## WS2, sheet
PBE+D3(BJ) results
ionization energy: 5.69 eV

## WSeTe, 2D slab, two layers, turned 180°, Te over W
HSE06@PBE results
remark: doubtful
ionization energy: 5.46 eV

## SbBiSeTe2, sheet, two layers, turned 180°, Te over Te
PBEsol+D3 results
remark: doubtful
ionization energy: 4.90 eV

## PtSeTe, 2D slab, two layers, parallel, Te over Se
PBE+D3(BJ) results
remark: doubtful
ionization energy: 5.40 eV

## BiSbS3, 2D slab
PBE+D3(BJ) results
remark: doubtful
ionization energy: 6.12 eV